{"formula": "cesium copper mercury chloride (Cs3CuHg2Cl9)", "sg": "P-3m1", "xc": "r2SCAN+rVV10", "nearest-neighbour bond length d(Cu–Cl) [angstrom]": 2.43, "nearest-neighbour bond length d(Hg–Cl) [angstrom]": 2.64, "nearest-neighbour bond length d(Cs–Cl) [angstrom]": 3.63}